Simulation summary

Q: What does PBEsol on r²SCAN geometries give for Cd diffusing by the vacancy mechanism in Ni2Al3 in P-3m1 (Cd_Ni + V_Ni start, lowest-energy pair with Cd on the Al site, rich limits from the elemental phases or spontaneous vacancy formation, competing phases ignored) (remark: the same calculation in r2SCAN missed its lab check; an upper bound; diffusion in real samples may be far faster)?
A: The activation energy of diffusion with equilibrium vacancies (Ni-rich) is 4.28 eV and the activation energy of diffusion with equilibrium vacancies (Al-rich) is 2.72 eV.

Task: estimate the DFT-r2SCAN result for a Zn atom (bonded to 4 O at 1.95 to 2.07 Å) (the higher in coupling of 2 such) in amorphous indium zinc oxide with an atomic In:Zn ratio of 1:1 (pristine, quenched model 5) (remark: such values missed their lab check; a learned potential made the glass).
Answer: quadrupole coupling C_Q of ⁶⁷Zn -16.1 MHz and field-gradient asymmetry η 0.29

Task: estimate the DFT-HSE06 result for Sb_Ga in 3C-GaP (charge -1, spin 1/2, about C3v symmetry, nucleus: P with 3 Ga at 2.33 to 2.34 Å, 2.99 Å from the atom with the most spin) (remark: the isotropic part lacks core polarization).
Answer: principal ³¹P hyperfine value (smallest in size) 566 MHz, principal ³¹P hyperfine value (middle in size) 566 MHz and principal ³¹P hyperfine value (largest in size) 654 MHz

Task: estimate the HSE06 on r²SCAN geometries result for a Zn atom (bonded to 4 O at 1.94 to 2.05 Å) in amorphous Ga-Zn oxide (Ga:Zn = 1:1) (defect-free, quenched sample 5) (remark: such values missed their lab check; a learned potential made the glass).
Answer: quadrupole coupling C_Q of ⁶⁷Zn 7.1 MHz